Calculated properties

- cubic AlCuNiZr (F-43m, cubic), +1.5% biaxial strain in the (001) plane, other dimensions held: LDA density of states within about 0.2 eV of the Fermi level 0.469 states/eV per atom, mean Fermi velocity 3.735 10⁵ m/s
- TiIrCu (Cmcm), at 7.5 GPa: optB86b-vdW density of states within about 0.2 eV of the Fermi level 0.516 states/eV per atom
- hexagonal Ga3Cu2Ca (P6/mmm, hexagonal): PBEsol density of states within about 0.2 eV of the Fermi level 0.257 states/eV per atom, shear modulus (Hill average) 54.89 GPa, Young's modulus (Hill average) 135.9 GPa, elastic constant C11 144.0 GPa, elastic constant C12 50.74 GPa, elastic constant C13 48.45 GPa
- trigonal GeSiCSn (P3m1, trigonal): PBEsol density of states within about 0.2 eV of the Fermi level 0.071 states/eV per atom
- trigonal SnIn2STe2 (P3m1, trigonal): r2SCAN+rVV10 density of states within about 0.2 eV of the Fermi level 0.263 states/eV per atom
- hexagonal Pt6Ge2Si (P-62m, hexagonal): r²SCAN density of states within about 0.2 eV of the Fermi level 0.202 states/eV per atom
- CaAgGe (P63/mmc): GAM (remark: doubtful: it relaxed to a cell whose proportions differ from the given one's by over 8%) density of states within about 0.2 eV of the Fermi level 0.402 states/eV per atom
- HfCu2 (P6/mmm), +1.5% biaxial strain in the (0001) plane: HSE06 density of states within about 0.2 eV of the Fermi level 0.396 states/eV per atom, mean Fermi velocity 5.500 10⁵ m/s, mean in-plane stress, positive in tension 4.194 GPa
- NbMoN (P4/nmm), +1% biaxial strain in the (001) plane: PBEsol density of states within about 0.2 eV of the Fermi level 0.315 states/eV per atom, energy relative to the unstrained cell 5.137 meV/atom, mean in-plane stress, positive in tension 6.417 GPa
- cubic Zn2AgCu (Fm-3m, cubic), on the lattice of PdAgZn2: AM05 density of states within about 0.2 eV of the Fermi level 0.241 states/eV per atom, mean Fermi velocity 14.04 10⁵ m/s
- tetragonal SnNiLa (P4/nmm, tetragonal): LDA density of states within about 0.2 eV of the Fermi level 0.621 states/eV per atom
- tetragonal ZnMnV (I4mm, tetragonal): HSE06 density of states within about 0.2 eV of the Fermi level 0.223 states/eV per atom, mean Fermi velocity 2.862 10⁵ m/s, shear modulus (Hill average) 107.0 GPa, Young's modulus (Hill average) 266.6 GPa, elastic constant C11 352.1 GPa, elastic constant C12 122.7 GPa
- tetragonal RhZr4Ge (I422, tetragonal): WC density of states within about 0.2 eV of the Fermi level 1.025 states/eV per atom
- orthorhombic YGe3 (Cmcm, orthorhombic), -1% uniaxial strain along [010]: PBEsol density of states within about 0.2 eV of the Fermi level 0.320 states/eV per atom, energy relative to the unstrained cell 0.787 meV/atom, uniaxial stress, positive in tension -1.242 GPa
- tetragonal ZnAgCd2 (P4mm, tetragonal), on the lattice of Au2AgZn: AM05 density of states within about 0.2 eV of the Fermi level 0.216 states/eV per atom
- Ti2Nb (I4/mmm): vdW-DF-cx density of states within about 0.2 eV of the Fermi level 1.591 states/eV per atom, mean Fermi velocity 2.882 10⁵ m/s